{"compound": "Ag5GaAl", "space_group": "Cmcm", "method": "r2SCAN meta-GGA", "bulk resistivity times mean free path along the axis where the product is largest [×10⁻¹⁶ Ω m²]": 22.4}